Calculated properties

Compound  Symmetry  System  Method  Remark  Electron affinity (EA) [eV]
Mo$_{2}$WSe$_{4}$Te$_{2}$  #8  sheet, 1 ML  LDA  doubtful  4.4
BiSbSeTe$_{2}$  -  sheet  HSE12s  doubtful  4.4
Ga$_{2}$GeSe  #122  (110) face, 6.1 Å thick layer  r²SCAN  -  4.6
InSbS$_{2}$Se  #11  sheet, 2-layer stack  TM  -  4.2